isolated system of one neutral palladium atom and one neutral indium atom, lowest electronic state found, classical scattering by the repulsive part of the potential, by centre-of-mass energy by scalar-relativistic CCSD(T) (remark: not checked against measurements) -> elastic momentum-transfer cross section Q<sub>m</sub> at 100 eV 5.32 Å², elastic momentum-transfer cross section Q<sub>m</sub> at 300 eV 3.44 Å²
amorphous InGaZnO4 (cooled at 270 K/ps), O atom (bonded to 2 Ga and 1 Zn; 2.83 Å from the defect) at an O vacancy holding one H (charge +1; as H on metal; the missing O was bonded to 1 In and 3 Zn; nearest metals Zn at 1.9 Å, Zn at 1.9 Å, Zn at 2.3 Å, In at 2.4 Å and Ga at 3.6 Å) by r2SCAN (remark: such values missed their lab check; a learned potential made the glass; the sign means little, as η is near 1) -> C_Q(¹⁷O) 2.71 MHz, asymmetry parameter η of the electric field gradient tensor 0.90
amorphous indium gallium zinc oxide with an atomic ratio of In:Ga:Zn = 3:1:1, In atom (bonded to 5 O and 1 H; to 6 O without the defect; 1.83 Å from the defect) at an O vacancy holding one H (charge -1; as H on metal; the missing O was bonded to 3 In; nearest metals In at 1.8 Å, In at 2.0 Å, In at 2.5 Å, Zn at 2.6 Å and In at 3.6 Å) by HSE06 on r²SCAN geometries (remark: such values missed their lab check, which had only other elements; a learned potential made the glass; metals trap two of the electrons, and in HSE06 such forms are almost never as stable as charge +1) -> C_Q (e²qQ/h) of ¹¹⁵In 135 MHz
an adlayer of SiH3 on Si-terminated C54-TiSi2(111), 1.36 nm² cell by rev-vdW-DF2 (remark: not checked against measurements; the surface itself rearranges; at best metastable in rev-vdW-DF2) -> average formation energy per adsorbate with respect to SiH<sub>4</sub> and H<sub>2</sub> gases, 8.8 adsorbates/nm² -0.30 eV